Crystal & Symmetry & System & Functional & Remark & Result \\
\hline
3R-copper indium oxide & - & +1.12% shear strain between [0001] and [11-20] & HSE06 & doubtful & orientationally averaged effective hole mass (harmonic average) 2.367 m₀ \\
orthorhombic C6H6N2O2 & Pna21, #33 & at 2 GPa & r2SCAN+D3(BJ) & - & minimum optical phonon frequency ω_min at the Γ point (imaginary modes negative) 30.57 cm^-1 \\